1. Sc<sub>3</sub>HfZr<sub>2</sub>Ni<sub>6</sub> (space group C2/m, No. 12): r2SCAN+rVV10 volume 15.7 Å³ per atom
2. TaIr<sub>2</sub>Cu (space group I4/mmm, No. 139), ε<sub>biax</sub> = +1.6% in the (001) plane: r2SCAN+SOC volume 14.6 Å³ per atom
3. Ag<sub>3</sub>SbO<sub>4</sub> (space group P-43n, No. 218): PET-OMat-S (machine-learned potential) volume 16.0 Å³ per atom
4. potassium bismuth fluoride KBiF4 (space group No. 123): SevenNet-l3i5 (machine-learned potential) volume 16.9 Å³ per atom